Calculated properties

CrB-type VB [Cmcm]; HSE06; formation energy: -1.0 eV/atom; vs expt.: formation enthalpy = -33.1 kcal/mol (298 K)
Ti3InN [Pmmm]; LDA (remark: doubtful: it includes the strain energy of another functional's geometry); formation energy: -1.1 eV/atom